formula & symmetry & method & min. NN distance for Ga [Å] \\
\hline
gallium aluminum nitride (GaAlN2) & Pm & DFT-LDA & 1.915 \\